1. tetragonal SrTiO3 (I4/mcm), Ru on Ti's site, charge 0, spin 1, about C1 symmetry, nucleus: O with 1 Ru at 1.94 Å, 1 Ti at 1.99 Å and 2 Sr at 2.68 to 2.69 Å, 1.94 Å from the atom with the most spin: PBEsol on HSE06 geometries (remark: some of the distortion may be the host's own) isotropic hyperfine interaction with the oxygen-17 nucleus -0.82 MHz, electron–nuclear dipolar coupling constant T for ¹⁷O (A∥ = A_iso + 2T) 5.97 MHz, ¹⁷O CQ -2.76 MHz, ∫(ρ↑ − ρ↓) dV over the atom's Voronoi cell 0.164 electrons
2. β-gallium sesquioxide, Rh incorporated on the Ga sublattice (RhGa), charge +2, spin 1, on the Ga site with 6 O at a mean 2.00 Å, about Cs symmetry, nucleus: O with 1 Rh at 1.91 Å and 2 Ga at 1.91 Å, 1.91 Å from the atom with the most spin: PBEsol on HSE06 geometries isotropic hyperfine interaction with the oxygen-17 nucleus -6.86 MHz, electron–nuclear dipolar coupling constant T for ¹⁷O (A∥ = A_iso + 2T) -13.3 MHz, ∫(ρ↑ − ρ↓) dV over the atom's Voronoi cell 0.209 electrons
3. indium gallium zinc oxide (P2/m, #10), Zn–W complex (ZnGa–WIn), Ga and Zn ordered in rows, charge 0, spin 1, on the In site with 6 O at a mean 2.19 Å, about Cs symmetry, nucleus: O with 1 Zn at 2.02 Å, 1 W at 2.03 Å and 2 In at 2.21 to 2.23 Å, 2.03 Å from the atom with the most spin, mean of 2 alike: DD-PBE0 on HSE06 geometries (remark: sensitive to the k-mesh) isotropic hyperfine interaction with the oxygen-17 nucleus -1.97 MHz, electron–nuclear dipolar coupling constant T for ¹⁷O (A∥ = A_iso + 2T) -2.43 MHz, ¹⁷O CQ 0.89 MHz, ∫(ρ↑ − ρ↓) dV over the atom's Voronoi cell 0.047 electrons
4. hexagonal La2O3 (P-3m1), Y on La's site next to interstitial H, charge 0, spin 1/2, about Cs symmetry, nucleus: O with 4 La at 2.36 to 2.44 Å and 1 H at 2.45 Å, 2.45 Å from the atom with the most spin, mean of 2 alike: r2SCAN on HSE06 geometries (remark: this charge is never the stable one; in a test radical the isotropic part was over 25% off the all-electron value) isotropic hyperfine interaction with the oxygen-17 nucleus -14.5 MHz, electron–nuclear dipolar coupling constant T for ¹⁷O (A∥ = A_iso + 2T) -10.8 MHz
5. hafnium zirconate (Pc, #7), N–Ga complex (NO–GaHf), polar orthorhombic phase, Hf and Zr in alternate (001) planes, charge +3, spin 1/2, on the O site with 1 Hf and 2 Zr at a mean 2.11 Å, about C1 symmetry, nucleus: O with 1 Ga at 1.88 Å, 2 Zr at 2.17 to 2.27 Å and 1 Hf at 2.25 Å, 2.83 Å from the atom with the most spin: DD-PBE0 on HSE06 geometries isotropic hyperfine interaction with the oxygen-17 nucleus -2.44 MHz, electron–nuclear dipolar coupling constant T for ¹⁷O (A∥ = A_iso + 2T) -2.18 MHz, ¹⁷O CQ -2.23 MHz, ∫(ρ↑ − ρ↓) dV over the atom's Voronoi cell 0.012 electrons
6. cubic yttrium sesquioxide (Ia-3, #206), F–Ca complex (FO–CaY), charge -1, spin 1/2, on the Y site with 6 O at a mean 2.28 Å, about C1 symmetry, nucleus: O with 4 Y at 2.21 to 2.28 Å, 2.25 Å from the atom with the most spin: HSE06 isotropic hyperfine interaction with the oxygen-17 nucleus -14.4 MHz, electron–nuclear dipolar coupling constant T for ¹⁷O (A∥ = A_iso + 2T) -3.59 MHz, ∫(ρ↑ − ρ↓) dV over the atom's Voronoi cell 0.067 electrons, s-orbital spin population in the atom's PAW sphere 0.002 electrons, integrated p spin density inside the atomic PAW sphere 0.014 electrons
7. alpha-aluminum(III) oxide, Y–Ga complex (YAl–GaAl), charge +1, spin 1/2, about C1 symmetry, nucleus: O with 4 Al at 1.87 to 2.02 Å, 2.43 Å from the atom with the most spin: PBEsol on HSE06 geometries isotropic hyperfine interaction with the oxygen-17 nucleus -11.4 MHz, electron–nuclear dipolar coupling constant T for ¹⁷O (A∥ = A_iso + 2T) -25.5 MHz, ¹⁷O CQ -0.83 MHz, ∫(ρ↑ − ρ↓) dV over the atom's Voronoi cell 0.158 electrons
8. monoclinic ZrO2 (P21/c), Sc on Zr's site next to Y on Zr's site, charge -1, spin 1/2, about C1 symmetry, nucleus: O with 2 Zr at 2.05 to 2.12 Å and 1 Sc at 2.08 Å, 2.8 Å from the atom with the most spin: DD-PBE0 on HSE06 geometries (remark: this charge is never the stable one) isotropic hyperfine interaction with the oxygen-17 nucleus -8.94 MHz, electron–nuclear dipolar coupling constant T for ¹⁷O (A∥ = A_iso + 2T) -8.41 MHz, ¹⁷O CQ -1.15 MHz, ∫(ρ↑ − ρ↓) dV over the atom's Voronoi cell 0.049 electrons